{"formula": "MnFe2B", "sg": "Pnma, No. 62", "case": "(101) slab", "xc": "DFT (PBEsol)", "surface energy [J/m2]": 3.3}
{"formula": "Er2Y2Fe2NiCuC4", "sg": "P-4m2, No. 115", "case": "(101) slab", "xc": "r2SCAN meta-GGA", "surface energy [J/m2]": 1.8}